First-principles data

We ran DFT (PBEsol) on AlMgN8Ti6 in Fm-3m (wavelength: 633, thickness: 10) and found that its CIELAB yellow-blue coordinate b* is -10, its chroma is 19, its total solar absorptance of a smooth, flat surface is 42 %, its T_vis (daylight, 10 nm thick film) is 70 %, its hyperbolic bandwidth is 0.00 eV and its difference in %R between polarizations (λ = 633 nm) is 0 points.
We ran r2SCAN meta-GGA on Al2N11ZnZr7 in P31m (wavelength: 555, thickness: 200) and found that its CIELAB yellow-blue coordinate b* is -8, its chroma is 10, its total solar absorptance of a smooth, flat surface is 60 %, its T_vis (daylight, 200 nm thick film) is 4 %, its hyperbolic bandwidth is 0.00 eV and its difference in %R between polarizations (λ = 555 nm) is 1 points.